{"compound": "InGa2P3", "space_group": "#44", "system": "+2% biaxial strain in the (001) plane, other dimensions held", "method": "PBEsol", "strain energy [meV/atom]": 8.698, "⟨σ∥⟩ (tension positive) [GPa]": 3.200}